Computed values

Formula & Theory & Remark & Transition-state energy relative to the adsorbed reactant [eV] \\
\hline
the reaction cyclo[CH2CH2CHCHCH]* → CpH* + H* on Rh(211) & optB88-vdW//rev-vdW-DF2 & the same calculation in rev-vdW-DF2 missed its lab check & 0.30 \\
dissociation of adsorbed SiHF into SiH* and F* on Si-terminated CoSi2(111) & rev-vdW-DF2 & this method missed its lab check & 0.97 \\